{"formula": "GaAl3AsP2Sb", "sg": "Cm", "xc": "PET-OMat-S (machine-learned potential)", "Voigt–Reuss–Hill shear modulus [GPa]": 37.73, "Young's modulus E in the Hill approximation [GPa]": 94.97, "maximum phonon frequency at Γ (simulation cell) [1/cm]": 388.7, "enthalpy of mixing ΔH_mix from the R3m end members GaAl₃P₃Sb and GaAl₃As₃Sb [meV atom⁻¹]": 2.769, "Poisson's ratio (Voigt–Reuss–Hill average)": 0.259, "hardness (Vickers, empirical estimate) [GPa]": 5.697}
{"formula": "trigonal titanium niobium vanadium nitride (TiNbV₂N₄)", "sg": "P3m1, #156", "xc": "PET-OMat-S (machine-learned potential)", "Voigt–Reuss–Hill shear modulus [GPa]": 72.82, "Young's modulus E in the Hill approximation [GPa]": 198.1, "elastic modulus C11 [GPa]": 322.9, "elastic modulus C12 [GPa]": 247.0, "elastic modulus C13 [GPa]": 120.8, "elastic modulus C33 [GPa]": 505.9}
{"formula": "trigonal scandium hafnium nitride (ScHfN)", "sg": "P3m1, #156", "xc": "PET-OMAD-S (machine-learned potential)", "Voigt–Reuss–Hill shear modulus [GPa]": 81.47, "Young's modulus E in the Hill approximation [GPa]": 203.0, "elastic modulus C11 [GPa]": 260.7, "elastic modulus C12 [GPa]": 62.59, "elastic modulus C13 [GPa]": 68.99, "elastic modulus C33 [GPa]": 275.3}
{"formula": "tetragonal silver zinc indium oxide (AgZn₂InO₄)", "sg": "I-42m, #121", "xc": "SevenNet-0 (machine-learned potential)", "Voigt–Reuss–Hill shear modulus [GPa]": 21.89, "Young's modulus E in the Hill approximation [GPa]": 61.48, "elastic modulus C11 [GPa]": 118.3, "elastic modulus C12 [GPa]": 97.02, "elastic modulus C13 [GPa]": 99.75, "elastic modulus C33 [GPa]": 138.7}
{"formula": "In5Al2Sb3As4", "sg": "R3m", "xc": "PET-OMAD-S (machine-learned potential)", "Voigt–Reuss–Hill shear modulus [GPa]": 23.44, "Young's modulus E in the Hill approximation [GPa]": 60.82, "elastic modulus C11 [GPa]": 85.02, "elastic modulus C12 [GPa]": 33.80, "elastic modulus C13 [GPa]": 29.16, "elastic modulus C33 [GPa]": 95.78}
{"formula": "Al6NP5", "sg": "Pmm2", "xc": "GGA-PBEsol", "Voigt–Reuss–Hill shear modulus [GPa]": 49.77, "Young's modulus E in the Hill approximation [GPa]": 127.0, "Poisson's ratio (Voigt–Reuss–Hill average)": 0.276, "hardness (Vickers, empirical estimate) [GPa]": 7.516, "polycrystalline longitudinal sound velocity [km/s]": 8.043}
{"formula": "Be2Si2AsP3", "sg": "C2", "xc": "PET-OMat-S (machine-learned potential)", "Voigt–Reuss–Hill shear modulus [GPa]": 64.03, "Young's modulus E in the Hill approximation [GPa]": 154.4, "maximum phonon frequency at Γ (simulation cell) [1/cm]": 584.4, "enthalpy of mixing ΔH_mix from the I-42d end members BeSiP₂ and BeSiAs₂ [meV atom⁻¹]": 4.595, "Poisson's ratio (Voigt–Reuss–Hill average)": 0.206, "polycrystalline longitudinal sound velocity [km/s]": 7.749}
{"formula": "tetragonal Li₄OBrI", "sg": "I4mm, #107", "xc": "MACE-MPA-0 (machine-learned potential)", "Voigt–Reuss–Hill shear modulus [GPa]": 15.51, "Young's modulus E in the Hill approximation [GPa]": 37.34, "elastic modulus C11 [GPa]": 65.84, "elastic modulus C12 [GPa]": 14.55, "elastic modulus C13 [GPa]": 12.51, "elastic modulus C33 [GPa]": 17.42}
{"formula": "cubic Sr₆SnSiO₂", "sg": "Fm-3m, #225", "xc": "PBEsol+D3(BJ)", "Voigt–Reuss–Hill shear modulus [GPa]": 46.14, "Young's modulus E in the Hill approximation [GPa]": 109.2, "maximum phonon frequency at Γ (simulation cell) [1/cm]": 376.7, "Poisson's ratio (Voigt–Reuss–Hill average)": 0.183, "polycrystalline longitudinal sound velocity [km/s]": 5.020, "transverse wave speed c_T in a polycrystalline solid [km/s]": 3.126}
{"formula": "triclinic cesium magnesium beryllium fluoride (CsMgBeF₅)", "sg": "P1, #1", "xc": "GGA-PBEsol", "Voigt–Reuss–Hill shear modulus [GPa]": 7.01, "Young's modulus E in the Hill approximation [GPa]": 17.80, "Poisson's ratio (Voigt–Reuss–Hill average)": 0.270, "polycrystalline longitudinal sound velocity [km/s]": 2.743, "transverse wave speed c_T in a polycrystalline solid [km/s]": 1.539}
{"formula": "double perovskite Ba₂MgMoO₆", "xc": "GGA-PBEsol", "Voigt–Reuss–Hill shear modulus [GPa]": 81.53, "Young's modulus E in the Hill approximation [GPa]": 203.7, "elastic modulus C11 [GPa]": 224.9, "elastic modulus C12 [GPa]": 90.44, "elastic modulus C44 [GPa]": 92.75}
{"formula": "monoclinic SrZnB₂O₅", "sg": "C2, #5", "xc": "GGA-PBEsol", "Voigt–Reuss–Hill shear modulus [GPa]": 28.70, "Young's modulus E in the Hill approximation [GPa]": 74.90, "Poisson's ratio (Voigt–Reuss–Hill average)": 0.305, "polycrystalline longitudinal sound velocity [km/s]": 5.056, "transverse wave speed c_T in a polycrystalline solid [km/s]": 2.678}
{"formula": "orthorhombic hafnium tungsten nitride (Hf₂W₂N₃)", "sg": "Imm2, #44", "xc": "MACE-MPA-0 (machine-learned potential)", "Voigt–Reuss–Hill shear modulus [GPa]": 97.53, "Young's modulus E in the Hill approximation [GPa]": 260.2, "Poisson's ratio (Voigt–Reuss–Hill average)": 0.334, "polycrystalline longitudinal sound velocity [km/s]": 5.115, "transverse wave speed c_T in a polycrystalline solid [km/s]": 2.554, "θ_D^el [K]": 370.9}
{"formula": "hexagonal SrCaNI", "sg": "P6₃mc, #186", "xc": "GGA-PBEsol", "Voigt–Reuss–Hill shear modulus [GPa]": 30.96, "Young's modulus E in the Hill approximation [GPa]": 77.28, "elastic modulus C11 [GPa]": 99.24, "elastic modulus C12 [GPa]": 35.51, "elastic modulus C13 [GPa]": 24.64}
{"formula": "rhombohedral scandium telluride (Sc₂Te₃)", "sg": "R-3c, #167", "xc": "PET-MAD-S 1.6 (machine-learned potential)", "Voigt–Reuss–Hill shear modulus [GPa]": 25.27, "Young's modulus E in the Hill approximation [GPa]": 64.94, "elastic modulus C11 [GPa]": 78.89, "elastic modulus C12 [GPa]": 30.32, "elastic modulus C13 [GPa]": 38.23, "elastic modulus C33 [GPa]": 83.18}
{"formula": "monoclinic In₃GaP₂Sb₂", "sg": "C2, #5", "xc": "PET-OMat-S (machine-learned potential)", "Voigt–Reuss–Hill shear modulus [GPa]": 27.20, "Young's modulus E in the Hill approximation [GPa]": 68.68, "maximum phonon frequency at Γ (simulation cell) [1/cm]": 311.6, "enthalpy of mixing ΔH_mix from the I-42d end members In₂PSb and Ga₂PSb [meV atom⁻¹]": 6.015, "Poisson's ratio (Voigt–Reuss–Hill average)": 0.263, "hardness (Vickers, empirical estimate) [GPa]": 4.107}